1. PdCu2In [P4/mmm], neutral In vacancy, 32-atom cell, from the pure elements: r2SCAN formation energy 1.6 eV
2. Pb6Cd2SeTe7 [Pm], neutral O interstitial, 32-atom cell, from the pure elements: HSE06 (remark: doubtful: it includes the strain energy of another functional's geometry) formation energy -0.4 eV
3. TiNi3Si4 [Pmc21], neutral Ni vacancy (12-fold site), 32-atom cell, from the pure elements: PBEsol formation energy 1.9 eV
4. ZnCr2Te4 [Fd-3m], neutral Zn-on-Cr antisite, 28-atom cell, from the pure elements: HSE06 (remark: doubtful: it includes the strain energy of another functional's geometry) formation energy 1.2 eV
5. In$_{4}$SbSe$_{3}$ [I4/mmm], point defect Sb$_\text{Se}^{×}$ (site 2 of 2), 32-atom cell, μ$_{i}$ = μ$_{i}$(pure element): HSE06 (remark: doubtful: it includes the strain energy of another functional's geometry) formation energy 0.8 eV
6. Al$_{3}$As$_{5}$Ga$_{3}$Sb [Pm], point defect V$_\text{As}^{×}$ (site 2 of 5), 24-atom cell, μ$_{i}$ = μ$_{i}$(pure element): LDA (remark: doubtful: it includes the strain energy of another functional's geometry) formation energy 3.3 eV
7. Cd$_{2}$O$_{6}$Sn$_{3}$Zn [Cm], point defect V$_\text{Cd}^{×}$ (4-fold site), 24-atom cell, μ$_{i}$ = μ$_{i}$(pure element): LDA formation energy 2.4 eV
8. Ti5NbCN5 [P3m1], neutral C-on-N antisite (site 1 of 5), 48-atom cell, from the pure elements: PBEsol formation energy 1.9 eV
9. Sc4PSe2S [P2/m], neutral P-on-Se antisite (site 1 of 2), 32-atom cell, from the pure elements: r2SCAN+SOC (remark: doubtful: it includes the strain energy of another functional's geometry) formation energy 0.2 eV
10. Al$_{3}$Hf$_{2}$Ti$_{2}$ [Cmmm], point defect Al$_\text{Hf}^{×}$, 28-atom cell, μ$_{i}$ = μ$_{i}$(pure element): PBEsol formation energy 0.7 eV
11. CCr$_{3}$N$_{5}$Ti$_{3}$ [P3m1], point defect V$_\text{Cr}^{×}$ (site 1 of 3), 48-atom cell, μ$_{i}$ = μ$_{i}$(pure element): HSE06 (remark: not the ground state; doubtful: it includes the strain energy of another functional's geometry) formation energy 4.7 eV
12. Nb$_{2}$Pd$_{9}$V [P4/mmm], point defect v$_\text{Pd}^{×}$ (site 1 of 4), 24-atom cell, μ$_{i}$ = μ$_{i}$(pure element): PBEsol formation energy 2.4 eV